Task: estimate the B3LYP-D4/C-PCM result for the second intermediate in the aqueous cleavage of the Si-H bond of SiH3-H by OH⁻ with N(CH3)4⁺ (3 further explicit waters, etchant at 1 mol/L, its parts already together, associative path; at this point: with the bond broken and a new group on the center).
Answer: Si-H bond distance (bond to the leaving group) 3.468 Å, new-bond length d(Si–O) 1.644 Å and ∠(new ligand–central atom–leaving group) 35 degrees

Q: What does B3LYP-D4/C-PCM give for the second transition state in the aqueous cleavage of the Si-H bond of Si(SiH3)3-H (a cluster model of silicon) by HF2⁻ (6 further explicit waters, etchant at 1 mol/L, associative path; at this point: Si-H breaks and 2 H transfers)?
A: The Si-H bond distance (bond to the leaving group) is 1.861 Å and the imaginary-mode frequency ν_i (magnitude) is 1073 cm^-1.

Task: estimate the B3LYP-D4/C-PCM result for the first intermediate in the aqueous cleavage of the Si-H bond of Si(SiH3)2(OH)-H (a cluster model of silicon) by OH⁻ with N(CH3)4⁺ (3 further explicit waters, etchant at 1 mol/L, its parts already together, associative path; at this point: adduct).
Answer: Si-H bond distance (bond to the leaving group) 1.484 Å

Task: estimate the B3LYP-D4/C-PCM result for the intermediate in the aqueous cleavage of the Si-H bond of Si(SiH3)3-H (a cluster model of silicon) by OH⁻ (4 further explicit waters, etchant at 1 mol/L, associative path; at this point: adduct).
Answer: Si-H bond distance (bond to the leaving group) 1.612 Å, new-bond length d(Si–O) 1.906 Å and ∠(new ligand–central atom–leaving group) 177 degrees

Task: estimate the B3LYP-D4/C-PCM result for the second transition state in the aqueous cleavage of the Si-H bond of SiH2(OH)-H by HF (3 further explicit waters, etchant at 1 mol/L, associative path; at this point: Si-H breaks and H transfer).
Answer: Si-H bond distance (bond to the leaving group) 1.713 Å and imaginary-mode frequency ν_i (magnitude) 994 cm^-1